r2SCAN+U+rVV10 run on FeGe2F6 (C2/c) finished: Fe 3d orbital occupancy per atom = 6.1, iron 3d band centre (filled states only, valence band top at zero) = -3.40 eV, Ge 4s orbital occupancy per atom = 1.6, germanium 4s band centre (filled states only, valence band top at zero) = -5.68 eV, Ge 4p orbital occupancy per atom = 1.1, germanium 4p band centre (filled states only, valence band top at zero) = -5.26 eV
r2SCAN run on IrNiCe2 (P2_1/m) finished: Drude plasma frequency = 3.61 eV, rms band velocity at the Fermi level = 2.57 ×10⁵ m/s, electrical resistivity times electron MFP = 11.9 ×10⁻¹⁶ Ω m², plasma frequency along the direction where it is lowest = 3.01 eV, maximum Drude plasma frequency = 4.04 eV, figure of merit ρλ along the optimal transport axis = 9.48 ×10⁻¹⁶ Ω m²